DFT results

DFT (r2SCAN) predicts that monoclinic InPt4Rh (space group C2/m) (remark: metallic, and in good metals electrons carry most of the heat) has a bulk over shear modulus of 3.40, a longitudinal sound speed of 4.29 km/s, a transverse sound speed of 1.98 km/s, a mean sound speed of 2.23 km/s, a Debye temperature of 265 K and a minimum lattice thermal conductivity of 0.73 W/(m K).

r2SCAN+U predicts that monoclinic CoSmB5O10 (space group P21/c) has a bulk over shear modulus of 2.15, a longitudinal sound speed of 7.65 km/s, a transverse sound speed of 4.10 km/s, a mean sound speed of 4.58 km/s, a Debye temperature of 654 K and a minimum lattice thermal conductivity of 2.0 W/(m K).

r2SCAN+U predicts that NbVO4 (space group Cmm2) has a bulk over shear modulus of 2.38, a longitudinal sound speed of 7.83 km/s, a transverse sound speed of 4.07 km/s, a mean sound speed of 4.55 km/s, a Debye temperature of 607 K and a minimum lattice thermal conductivity of 1.8 W/(m K).

DFT (r2SCAN) predicts that tetragonal BiAg3O3 (space group I41) has a bulk over shear modulus of 3.44, a longitudinal sound speed of 3.19 km/s, a transverse sound speed of 1.46 km/s, a mean sound speed of 1.65 km/s, a Debye temperature of 195 K and a minimum lattice thermal conductivity of 0.54 W/(m K).

r2SCAN+rVV10 predicts that trigonal Zn2Au4Sr2Ba3 (space group P-3m1) (remark: metallic, and in good metals electrons carry most of the heat) has a bulk over shear modulus of 3.35, a longitudinal sound speed of 2.49 km/s, a transverse sound speed of 1.15 km/s, a mean sound speed of 1.29 km/s, a Debye temperature of 121 K and a minimum lattice thermal conductivity of 0.26 W/(m K).

DFT (r2SCAN) gives cubic Ta3CaBa4O12 (space group Im-3m) (remark: metallic, and in good metals electrons carry most of the heat) a bulk over shear modulus of 1.78, a longitudinal sound speed of 5.97 km/s, a transverse sound speed of 3.38 km/s, a mean sound speed of 3.76 km/s, a Debye temperature of 461 K and a minimum lattice thermal conductivity of 1.2 W/(m K).

DFT (r2SCAN) predicts that orthorhombic Ga2ScLa3 (space group Ibam) (remark: metallic, and in good metals electrons carry most of the heat) has a bulk over shear modulus of 2.44, a longitudinal sound speed of 3.53 km/s, a transverse sound speed of 1.82 km/s, a mean sound speed of 2.04 km/s, a Debye temperature of 197 K and a minimum lattice thermal conductivity of 0.42 W/(m K).

r2SCAN+rVV10 predicts that Cs3InBi2 (space group Ibam) has a bulk over shear modulus of 1.93, a longitudinal sound speed of 1.90 km/s, a transverse sound speed of 1.05 km/s, a mean sound speed of 1.17 km/s, a Debye temperature of 96 K and a minimum lattice thermal conductivity of 0.17 W/(m K).